First-principles data

| Compound | System | Functional | Remark | Result |
|---|---|---|---|---|
| O vacancy near the interface between amorphous HfO2 and monolayer WSe2, HfO2 on top | 2.0 Å deep in the a-HfO2 layer measured from interface 2, bonded to 3 Hf | TASK | one site in one model; one charge is only metastable; a lower structure may be missing; the same calculation in HSE06 missed its lab check | Et − EV (+2/+1, ML WSe2) 1.73 eV |
| amorphous oxide of indium and silicon, metal atomic ratio 5:1 | - | DD-PBE0 | a learned potential made the glass; not checked against measurements | high-frequency dielectric constant 3.65 |
| non-crystalline SiCN hydrogenated to 21 at.% H (cell formula Si46N32C26H28) | one CO molecule, static, min.-energy site, 1 cell, d(center–nearest atom) = 2.3 Å in pristine glass, min. contact d(O···H) = 2.40 Å | r²SCAN+rVV10 | the glass is a bond-switching model; bonds of the glass change; for the intact gas, which may also react with the glass; counted from a lower form of the glass | highest harmonic vibrational wavenumber of the guest in the rigid glass 2150 1/cm; 2nd highest harmonic frequency of the guest (host atoms fixed) 160 1/cm; 3rd highest harmonic frequency of the guest (host atoms fixed) 110 1/cm; 4th highest harmonic normal-mode frequency of the gas species with the glass network fixed 90 1/cm; 5th highest harmonic normal-mode frequency of the gas species with the glass network fixed 60 1/cm; 6th highest harmonic normal-mode frequency of the gas species with the glass network fixed 50 1/cm |
| O-covered Ir(111) (0.25 ML, fcc sites, 2×2) | surface O atom (bonded to Ir, and to C of the adsorbate; 0.8 Å above the adsorbate-free surface's top heavy atom) beside reacted CF2 (split into CF (on Ir and O) and F (on Ir)), surface concentration Γ = 0.98 nm⁻² | r²SCAN+rVV10 | other products may be lower | O-Ir bond distance 2.17 Å; interatomic distance of the O-C bond (substrate to adsorbate) 1.24 Å |